At the r2SCAN meta-GGA level, Mg2Y3In (space group P-3m1) shows a lattice constant a of 5.347 Å, a lattice constant c of 6.553 Å, a density of 4.402 g/cm³, a mean distance to the nearest neighbour of 3.217 Å and a mean distance from Y to its 8 nearest neighbours of 3.276 Å. At the DFT (PBEsol) level, In4AlPBi4 (space group I-4m2) shows a bulk modulus of 41 GPa. According to DFT (PBEsol), ordered Cd0.5Zn0.5S0.75Se0.25 (space group R3m) (remark: doubtful) has a mean electronic relative permittivity of 6.644, a mean lattice thermal conductivity at 300 K of 8.493 W/(m K), a lattice thermal conductivity across the c axis at 300 K of 9.148 W/(m K), a lattice thermal conductivity along the c axis at 300 K of 7.182 W/(m K), a mean lattice thermal conductivity at 300 K with a single isotope of each element of 8.820 W/(m K) and a long-wavelength refractive index (mean over directions) of 2.578. According to rVV10, NbSn3S2Se6 (space group P3m1) (remark: doubtful: it relaxed to a cell whose proportions differ from the given one's by over 8%) has a lowest optical phonon at the zone centre (negative if imaginary) of -51.83 cm⁻¹.